bare (110) face of tungsten, reaction C6H6N* + H2O → aniline + OH* at a full inhibitor layer of aniline (bound by aniline → C6H6N* + ½ H2; 2.7 per nm²), A = 1.48 nm², P = 10 Pa by transition-state theory on optB88-vdW//r2SCAN+rVV10 (remark: r2SCAN+rVV10 missed its lab check on layers' densities and losses; the loss may only thin the layer) => log10 of the net turnover frequency in s⁻¹ at 150 °C, neglecting competing reactions -9.0, log10 of the net turnover frequency in s⁻¹ at 250 °C, neglecting competing reactions -5.9, log10 of the net turnover frequency in s⁻¹ at 350 °C, neglecting competing reactions -3.8, log10 of the net turnover frequency in s⁻¹ at 450 °C, neglecting competing reactions -2.3
surface-hydroxylated (-111)-oriented monoclinic HfO2 carrying 2.3 terminally bound and 2.3 bridged OH per nm², reaction O-H* + HfCp(NMe2)3 → O-Hf(NMe2)3* + CpH (HfCp(NMe2)3 = (cyclopentadienyl)tris(dimethylamido)hafnium), A = 1.31 nm², P = 10 Pa by transition-state theory on HSE06-D3(BJ)//r2SCAN+rVV10 (remark: r2SCAN+rVV10 missed its lab check on sticking probabilities; a lower path may exist; with estimated vibrations) => log10 of the net turnover frequency in s⁻¹ at 150 °C, neglecting competing reactions 2.6, log10 of the net turnover frequency in s⁻¹ at 250 °C, neglecting competing reactions 1.4, log10 of the net turnover frequency in s⁻¹ at 350 °C, neglecting competing reactions 0.5, log10 of the net turnover frequency in s⁻¹ at 450 °C, neglecting competing reactions -0.1
amorphous SiO2 surface with an OH density of 4.1 nm⁻², reaction C4H11O2Si* + H2 → C4H12O2Si + H* at a full inhibitor layer of butyltrihydroxysilane (bound by Si(nBu)(OH)3 + H* → SiC4H11O2* + H2O; 2.8 per nm²), A = 1.45 nm², P = 10 Pa by transition-state theory on ωB97M-V//r2SCAN+rVV10 (remark: r2SCAN+rVV10 missed its lab check on layers' densities and losses; one patch of a glass that a learned potential made; the slab has a lower form) => log10 of the net turnover frequency in s⁻¹ at 150 °C, neglecting competing reactions -29.5, log10 of the net turnover frequency in s⁻¹ at 250 °C, neglecting competing reactions -23.3, log10 of the net turnover frequency in s⁻¹ at 350 °C, neglecting competing reactions -19.2, log10 of the net turnover frequency in s⁻¹ at 450 °C, neglecting competing reactions -16.1
bare (111) face of copper, reaction [C6H6N]* + SiH(NMe2)3 → NMe2* + [C6H6N]SiH(NMe2)2 (SiH(NMe2)3 = tris(dimethylamino)silane) at a full inhibitor layer of aniline (bound by aniline → C6H6N* + ½ H2; 5.4 per nm²), less one molecule per cell,, A = 1.48 nm², P = 10 Pa by transition-state theory on optB88-vdW//r2SCAN+rVV10 (remark: not checked against measurements; a lower path may exist; a surface atom is drawn up, over an unknown barrier; an inhibitor lifts off the surface, over an unknown barrier; from a constrained structure, not a true saddle; the final products' energy is unknown; with estimated vibrations) => log10 of the net turnover frequency in s⁻¹ at 150 °C, neglecting competing reactions -41.2, log10 of the net turnover frequency in s⁻¹ at 250 °C, neglecting competing reactions -33.8, log10 of the net turnover frequency in s⁻¹ at 350 °C, neglecting competing reactions -28.7
bare TiN(100), reaction Y(MeCp)3 → C18H20Y* + H* (by C-H scission, with the H going to the surface's N; Y(MeCp)3 = tris(methylcyclopentadienyl)yttrium), 1.16 nm² cell, gas at 10 Pa by transition-state theory on rev-vdW-DF2//r2SCAN+rVV10 (remark: this method missed its lab check on sticking probabilities; the product can fall back, so it assumes a further step that takes 1 s; with estimated vibrations) => log10 of the net turnover frequency in s⁻¹ at 150 °C, neglecting competing reactions -15.2, log10 of the net turnover frequency in s⁻¹ at 250 °C, neglecting competing reactions -15.2, log10 of the net turnover frequency in s⁻¹ at 350 °C, neglecting competing reactions -15.2, log10 of the net turnover frequency in s⁻¹ at 450 °C, neglecting competing reactions -15.2
bare (0001) face of ruthenium, reaction SiC4H10* + SiC4H9* + H* → Si2C4H11* + C4H9* at a full inhibitor layer of butylsilane (bound by SiH3(nBu) → SiC4H10* + H2; 6.3 per nm²), in-plane cell area 1.57 nm² by transition-state theory on r2SCAN+rVV10 (remark: this method missed its lab check on layers' densities and losses; the product can fall back, so it assumes a further step that takes 1 s; the products may lie far above their lowest places; with estimated vibrations) => log10 of the net turnover frequency in s⁻¹ at 150 °C, neglecting competing reactions -23.9, log10 of the net turnover frequency in s⁻¹ at 250 °C, neglecting competing reactions -19.3, log10 of the net turnover frequency in s⁻¹ at 350 °C, neglecting competing reactions -16.2, log10 of the net turnover frequency in s⁻¹ at 450 °C, neglecting competing reactions -14.0